{"compound": "rhodium metal", "space_group": "Fm-3m, no. 225", "system": "I randomly substituted for Rh, N_defects/N_sites = 5.8/100, static ions, directional average", "method": "LDA + Kubo-Greenwood on PBEsol geometries", "electrical resistivity in the T → 0 limit [μΩ cm]": 24.7, "residual resistivity per unit defect concentration [μΩ cm per % of sites]": 4.3}
{"compound": "free-standing 8-cation-layer film of hexagonal P-3m1 La2O3 with (10-10) faces", "system": "orientation given in the axes of a 3.9 × 3.9 × 6.1 Å cell, both faces clean", "method": "r2SCAN+rVV10", "remark": "not checked against measurements", "avg. bond length (cation layer no. 1 from the higher-vacuum-level surface) [Å]": 2.383, "avg. bond length (cation layer no. 2 from the higher-vacuum-level surface) [Å]": 2.447, "avg. bond length (cation layer no. 3 from the higher-vacuum-level surface) [Å]": 2.446, "avg. bond length (cation layer no. 4 from the higher-vacuum-level surface) [Å]": 2.452, "avg. bond length (cation layer no. 5 from the higher-vacuum-level surface) [Å]": 2.452, "avg. bond length (cation layer no. 6 from the higher-vacuum-level surface) [Å]": 2.446}
{"compound": "H-terminated Si(100)-(2×1) (one H per dimer atom)", "system": "band of the Si-H stretch of SiH bonded to three Si (the 2nd highest in wavenumber of 3 such; 2 modes per cell) at the reacting site after the step Si-H* + Ir(acac)3 → Si-Ir(acac)2* + Hacac, slab model with a cell area of 1.2 nm²", "method": "PBEsol", "remark": "not checked against measurements; the product may have lower forms", "IR intensity per cell with the field normal to the surface [km/mol]": 11}
{"compound": "a shorted capacitor of polar (Pca21) HfO2 (001) between Mo(110) electrodes", "system": "8 cation planes thick, bcc Mo strained to fit the film, abrupt single-domain model, polarization counted from cubic fluorite, with 1/2 N added for each outermost cation at its top interface, polarized toward the top interface", "method": "RPBE on r2SCAN+rVV10 geometries", "remark": "the same calculation in HSE06 missed its lab check", "E_C − E_F at the interface that the polarisation points away from [eV]": 1.74, "E_C − E_F at the interface that the polarisation points towards [eV]": 1.71, "Schottky barrier for holes Φ_Bp (P away from the contact) [eV]": 2.81, "Φ_p (P pointing toward the interface) [eV]": 2.84}
{"compound": "zinc-blende ZnS", "space_group": "F-43m", "system": "S on Zn's site, in its lowest form at each charge", "method": "HSE06", "remark": "not checked against measurements", "relaxation volume at charge +1, Fermi level at the top of the valence band [Å³]": 16.3, "defect relaxation volume in charge state +1 at E_F = E_CBM [Å³]": 26.4, "biaxial strain coefficient of the defect formation energy ((001) plane, tensile positive), lowest value over all orientations, charge state +1, Fermi energy at the valence-band edge [meV/%]": -86, "upper bound over defect orientations of the formation energy change per unit tensile biaxial strain in the (001) plane, charge +1, Fermi level at VBM [meV/%]": -17, "rate of change of the formation energy with uniaxial-stress tensile strain along [110], q = +1, Fermi energy at the valence band edge, lowest value over orientations [meV/%]": -50, "formation energy change per unit tensile strain under [110] uniaxial stress, highest value over orientations, q = +1, E_F at the valence band maximum [meV/%]": 33}
{"compound": "splitting of surface-bound CH3CH2OH into surface-bound CH3CH2O and one H adatom on Mo(110) with C6H5C2H5 preadsorbed at an areal density of 1.7 nm⁻²", "system": "1.75 nm² cell, PhEt: ethylbenzene", "method": "r2SCAN+rVV10//rev-vdW-DF2", "remark": "the same calculation in rev-vdW-DF2 missed its lab check on clean surfaces' barriers; the search may have missed a lower arrangement of the layer", "forward barrier E_a,fwd, referenced to the adsorbed reactant [eV]": 0.14, "reverse barrier referenced to the products adsorbed separately [eV]": 1.87}
{"compound": "surface decomposition of AlH(CH3)Cl* to Al(CH3)Cl* + H* on the Al termination of Ni2Al3(10-11)", "method": "rev-vdW-DF2", "remark": "this method puts whole depositions too far uphill", "ΔE_rxn (species adsorbed separately) [eV]": 0.25}
{"compound": "gaseous RhCp", "system": "name: (cyclopentadienyl)rhodium", "method": "G0W0@ωB97X-D3(BJ)//ωB97X-D3(BJ)", "remark": "not checked against measurements", "ionization energy of occupied level 1, counted from the highest, degenerate levels grouped [eV]": 6.7, "ionization energy of occupied level 2, counted from the highest, degenerate levels grouped [eV]": 7.5, "ionization energy of occupied level 3, counted from the highest, degenerate levels grouped [eV]": 8.0, "ionization energy of occupied level 4, counted from the highest, degenerate levels grouped [eV]": 8.4, "ionization energy of occupied level 5, counted from the highest, degenerate levels grouped [eV]": 8.7, "ionization energy of occupied level 6, counted from the highest, degenerate levels grouped [eV]": 9.1}
{"compound": "rutile stannic oxide", "space_group": "P4_2/mnm, no. 136", "system": "Zn on the Sn site, charge +1, spin 3/2, about Cs symmetry, nucleus: Zn with 3 O at 1.94 to 1.95 Å, part of the defect, 2.36 Å from the atom with the most spin", "method": "r2SCAN on HSE06 geometries", "remark": "a lower, rearranged state exists", "zinc-67 nuclear quadrupole coupling constant (NQCC) [MHz]": 23.0, "N↑ − N↓ in the atom's Voronoi cell [electrons]": 0.015}
{"compound": "gaseous pyridazine", "method": "binary-encounter-Bethe (BEB) theory on G0W0 levels//ωB97X-D3(BJ)", "remark": "this method missed its lab check", "maximum of the total ionization cross section σ_ion(E) for electron collisions [Å²]": 12.4}
{"compound": "osmium", "space_group": "P6_3/mmc, no. 194", "system": "under [2-1-10] uniaxial tensile stress", "method": "RPBE", "true tensile stress at 13.8% strain [GPa]": 35.5, "true tensile stress at 15% strain [GPa]": 33.6}
{"compound": "the reaction 1/2 [Al(N(CH3)2)3]2(g) + NiCp(NO)(g) → NiAl(s) + CpH(g) + 3 CH3NCH2(g) + 1/2 N2(g) + H2O(g)", "method": "ωB97M-V with measured sublimation enthalpies and rev-vdW-DF2's formation energy of the solid", "remark": "this method missed its lab check", "enthalpy change of the reaction at 298 K [eV]": 0.01}
{"compound": "low-density a-InGaZnO4 model with ρ = 4.75 g·cm⁻³", "system": "H atom (neighbours In at 1.79 Å (which has 4 O), In at 2.16 Å (5 O); nearest O at 2.80 and 2.82 Å) at an O vacancy holding one H (charge 0; as H on metal; the missing O was bonded to 2 In, 1 Ga and 1 Zn; nearest metals In at 1.9 Å, In at 2.5 Å, Zn at 2.6 Å, Ga at 2.9 Å and Zn at 3.4 Å)", "method": "HSE06 on r2SCAN geometries", "remark": "not checked against measurements; a learned potential made the glass; it may ionize in a larger cell; this form is never the stable one in HSE06", "Fermi contact term of the ¹H hyperfine interaction [MHz]": 10.5, "weakest principal hyperfine coupling to the hydrogen-1 nucleus [MHz]": 9.7, "A_mid(¹H) (hyperfine principal value of intermediate magnitude) [MHz]": 9.9, "principal value of A(¹H) with the largest magnitude [MHz]": 11.9}
{"compound": "aluminum nitride", "system": "pair made of Zr on the Al site and interstitial N, charge +1, spin 1/2, about C1 symmetry, nucleus: N with 1 N at 1.34 Å, 1 Al at 1.79 Å and 1 Zr at 2.06 Å, part of the defect and with the most spin", "method": "DD-PBE0 on HSE06 geometries", "a_iso(¹⁴N) [MHz]": 21.2, "axial part b of the ¹⁴N hyperfine interaction (A∥ = a_iso + 2b) [MHz]": 30.0, "¹⁴N quadrupole coupling constant e²qQ/h [MHz]": -4.11, "N↑ − N↓ in the atom's Voronoi cell [electrons]": 0.575}
{"compound": "amorphous Ga-Zn oxide (Ga:Zn = 1:1)", "system": "O atom (bonded to 2 Ga and 2 Zn at 1.92 to 2.09 Å), defect-free, quenched sample 8", "method": "r2SCAN with semicore states", "remark": "such values missed their lab check; a learned potential made the glass", "¹⁷O quadrupole coupling C_Q (eQV_zz/h) [MHz]": 3.16}
{"compound": "bare WC(0001), ending in W", "system": "ordered monolayer of the amine C10H6F17N (R-NH2 → RNH2*, R = 1H,1H,2H,2H-perfluorodecyl)", "method": "BEEF-vdW on rev-vdW-DF2 geometries", "remark": "this kind of calculation missed its lab check", "packing density with the lowest energy per molecule among 2.28, 2.73 and 3.42 [molecules/nm²]": 3.42}
{"compound": "TiN thermal ALD with alternating TiF4 and N2H4 pulses, TiF4 first, on TiN(100) with mixed N–Ti termination", "system": "doses: 10 Pa for 2 s then 100 Pa for 10 s, with 5 s purges", "method": "a mean-field microkinetic model on rev-vdW-DF2 (worse than guessing on published processes)", "remark": "this model missed its lab check; the model lacks some of a nitride's states, so a lack of growth may be false; no growth of TiN; that may be false, as this functional puts deposition too far uphill", "net N gain per ALD cycle at a substrate temperature of 100 °C [atoms/nm²]": 0.00, "net Ti gain per ALD cycle at a substrate temperature of 100 °C [atoms/nm²]": 0.00, "net N gain per ALD cycle at a substrate temperature of 200 °C [atoms/nm²]": 0.00, "net Ti gain per ALD cycle at a substrate temperature of 200 °C [atoms/nm²]": 0.00, "net N gain per ALD cycle at a substrate temperature of 300 °C [atoms/nm²]": 0.00, "net Ti gain per ALD cycle at a substrate temperature of 300 °C [atoms/nm²]": 0.00}
{"compound": "SiCH3* dissociating to CH3* + Si* on Al/Cu-terminated θ-CuAl2(101)", "method": "harmonic transition-state theory on optB88-vdW//rev-vdW-DF2", "remark": "the same calculation in rev-vdW-DF2 missed its lab check on barriers", "log10 of the forward rate constant in s⁻¹ at 200 °C": 2.7, "log10 of the forward rate constant in s⁻¹ at 300 °C": 4.3, "log10 of the forward rate constant in s⁻¹ at 400 °C": 5.5, "log10 k_b (s⁻¹ per site, unit coverages) at 300 °C": 4.6}
{"compound": "diamond (carbon)", "system": "pair made of a substitutional As dopant and a substitutional Be dopant, charge 0, spin 1/2, about C3v symmetry, nucleus: C with 4 C at 1.53 to 1.54 Å, 6.2 Å from the atom with the most spin, mean of 3 alike", "method": "DD-PBE0 on HSE06 geometries", "isotropic HFCC for ¹³C [MHz]": 4.74, "b(¹³C) (where A∥ = a + 2b) [MHz]": 0.92, "N↑ − N↓ in the atom's Voronoi cell [electrons]": 0.006}
{"compound": "monoclinic HfO2, space group P21/c, with Al on 6.25% and Nb on 6.25% of cation sites", "system": "in-plane cell vectors of the polar phase's (001) plane scaled by 0% biaxial strain, own orientation of lowest energy, one special quasi-random Hf28Al2Nb2O64 cell", "method": "HSE06 on r2SCAN+rVV10 geometries", "remark": "not checked against measurements", "energy relative to the polar orthorhombic Pca2_1 film [meV per formula unit]": -46.5}
{"compound": "amorphous InGaZnO_x (In/Ga/Zn molar ratio 4/2/3)", "system": "metal with a share of the trapped electrons at an O vacancy holding one H (charge -1; with two electrons trapped on metals)", "method": "r2SCAN ΔSCF", "remark": "not checked against measurements; a learned potential made the glass; most sites may ionize in a larger cell; most sites are probably less stable than at charge +1", "1-standard-deviation spread of the Zn 2p XPS chemical shift over the 5 sites at which that atom is zinc [eV]": 0.22}
{"compound": "bare Cu(111)", "system": "ordered monolayer of the alcohol C10H5F17O (R-OH → RO* + ½ H2, R = 1H,1H,2H,2H-perfluorodecyl)", "method": "BEEF-vdW on rev-vdW-DF2 geometries", "remark": "this kind of calculation missed its lab check", "packing density with the lowest energy per molecule among 2.6, 3.04 and 3.64 [molecules/nm²]": 3.04}
{"compound": "bare SrO-terminated tetragonal SrTiO3(001) after adsorption of 5.0 HBr per nm²", "system": "in-plane supercell area: 1.21 nm2", "method": "r2SCAN+rVV10", "remark": "a rebuilt layer, which a real surface needn't reach", "vacuum level offset between the modified and unmodified surfaces (modified minus unmodified), referenced to the bulk-like region of the slab [eV]": 2.89}
{"compound": "Al2Sc", "space_group": "Fd-3m", "system": "free-standing 0.95 nm diameter [110] nanowire, 21 atoms per repeat, as Al14Sc7", "method": "r²SCAN", "remark": "magnetic here, unlike the bulk, perhaps spuriously", "average change in bond distances from the unrelaxed bulk cut to the optimized geometry [%]": -1.4, "max. NW cross-sectional width (nucleus to nucleus) [Å]": 8.2}
{"compound": "amorphous InGaZnO_x (In/Ga/Zn molar ratio 1/3/2)", "system": "O atom (neighbours Ga at 1.93 Å (which has 4 O), Ga at 1.93 Å (4 O), Zn at 1.99 Å (4 O), Zn at 2.16 Å (4 O); 1.76 Å from the defect) at an O vacancy (charge +2; the missing O was bonded to 1 In, 1 Ga and 2 Zn; nearest metals Ga at 2.0 Å, Zn at 2.1 Å, Zn at 2.5 Å, In at 2.7 Å and Ga at 3.5 Å), 1 eV smearing, energy calibration from the experimental ZnO peak position", "method": "r2SCAN with half a core hole", "remark": "such values missed their lab check; a learned potential made the glass; includes a lasting rearrangement of the glass", "O K-edge absorption onset at a cross section of 0.25 Mb [eV]": 532.87, "center of gravity of the O K-edge absorption from 528 to 548 eV [eV]": 539.01, "location of the 1st of 3 maxima in the O K-edge absorption cross-section [eV]": 535.5, "O K-edge absorption peak energy (2nd of 3 peaks) [eV]": 537.7, "E_peak (O K-edge absorption, peak 3 of 3) [eV]": 544.4}
{"compound": "Si0.5Ge0.5(100)-(2×1):H (one H per dimer atom)", "system": "etch step (*Si)2(*SiH)Ge(OH) + H2O(g) + H2O(g) → (*Si)2Ge(OH)2 + *SiH2 + H2O(g) (H2O breaking the Ge-Si dimer bond, with a second H2O as the proton's relay), Ge site with initial bond lengths Ge-O 1.81 Å and Ge-Si 2.40, 2.41, 2.46 Å, breaking the 2.46 Å bond, 1.22 nm² cell", "method": "HSE06-D3(BJ)//r2SCAN+rVV10 with a ωB97M-V cluster correction", "remark": "not checked against measurements; one random arrangement of the alloy", "combined adsorption energy E_ads of both molecules in the pre-reaction complex (negative if favourable) [eV]": -0.91, "overall reaction energy (isolated reactants to isolated products) [eV]": -0.38, "energy change on forming the adsorbed products from the separated reactants [eV]": -0.67, "desorption energy of the gas-phase product [eV]": 0.29}
{"compound": "F on O's site in amorphous In-Zn oxide (In:Zn = 2:1)", "system": "at an O site originally bonded to In at 2.09 Å, In at 2.22 Å, In at 2.25 Å, Zn at 2.47 Å", "method": "DD-PBE0", "remark": "a learned potential made the glass; not checked against measurements; one site in one model; includes a lasting rearrangement of the glass", "Fermi level, counted upwards from the conduction band minimum, at which the ion takes two electrons and parts into a neutral O vacancy and a distant ion (charge +1) [eV]": 0.32}
{"compound": "CuAu-type InGaAs2", "system": "Re on the Ga site, In and Ga in alternate (001) planes (the real alloy is mostly random), charge 0, atom: Ga with 4 As at 2.48 to 2.51 Å, 4.1 Å from the defect", "method": "r²SCAN", "Ga Bader charge q (ground state) [e]": 0.66, "defect-induced change in the Bader charge on gallium [e]": -0.02}
{"compound": "CuBe", "space_group": "Pm-3m, no. 221", "system": "under [110] uniaxial tensile stress", "method": "r²SCAN", "remark": "past the first instability in r2SCAN", "true tensile stress at 7.5% strain [GPa]": 15.7, "true tensile stress at 10% strain [GPa]": 20.1, "true tensile stress at 12.5% strain [GPa]": 23.8, "true tensile stress at 15% strain [GPa]": 26.9, "true tensile stress at 17.5% strain [GPa]": 29.4, "true tensile stress at 20% strain [GPa]": 31.0}
{"compound": "(100)-oriented orthorhombic Hf0.5Zr0.5O2 on amorphous Al2O3", "system": "O atom (bonded to 1 Al at 1.76 Å, 1 Hf at 2.09 Å and 1 Zr at 2.12 Å; 5.1 Å from the defect's centre; 0.1 Å into the orthorhombic Hf0.5Zr0.5O2 from the interface) at interstitial O (charge 0; 4.1 Å into the amorphous Al2O3 from the interface) in a stack", "method": "HSE06 ΔSCF", "remark": "atoms' shifts narrowly missed their lab check; one small model of the interface; the alloy is an ordered stand-in; a lower structure may be missing", "change in the same atom's O 1s binding energy on introducing the defect [eV]": 0.02}
{"compound": "c-indium(III) oxide", "system": "Zn on the In site, indium site with C2 site symmetry, charge +3, 2 unpaired electrons, no scattering by free carriers", "method": "HSE06 (partly with r2SCAN force constants) + T-matrix and Boltzmann transport", "remark": "the same calculation in r2SCAN missed its lab check on dopants that give free carriers; the defect's scattering is probably a little low; leaves out scattering by the defect's spin or reorientation; rough, as an atom is too loosely held to be harmonic", "300 K lattice thermal conductivity at a defect density of 1E17 cm-3 [W/mK]": 12.7, "phonon heat conductivity for 1 × 10¹⁸ defects per cubic centimetre at 300 K [W/mK]": 12.7, "k_L (300 K, defect conc. 1e19 cm⁻³) [W/mK]": 11.9, "k_ph (300 K, defect conc. 1e20 cm⁻³) [W/mK]": 8.57}
{"compound": "quartz-type germania", "system": "pair made of N on the O site and Y on the Ge site, +1 charge state, S = 1/2, symmetry close to C1", "method": "DD-PBE0 on HSE06 geometries", "remark": "a lower, rearranged state exists", "total spin population on the Ge atoms [electrons]": 0.00, "total spin population on the N atoms [electrons]": 0.70, "total spin population on the O atoms [electrons]": 0.29, "total spin population on the Y atoms [electrons]": 0.00}